[DFT-r2SCAN] a-InGaZnO4 model prepared by cooling at 3 K/ps, O atom (bonded to 1 Ga and 2 Zn; 1.76 Å from the defect) at interstitial H (charge -1; as a hydroxyl; nearest metals Zn at 2.2 Å, In at 2.6 Å, Ga at 2.6 Å, In at 2.7 Å and In at 2.8 Å) (remark: such values missed their lab check; a learned potential made the glass; metals trap two of the electrons, and in HSE06 such forms are almost never as stable as charge +1; includes a lasting rearrangement of the glass): quadrupole coupling C_Q of ¹⁷O = 4.92 MHz, field-gradient asymmetry η = 0.28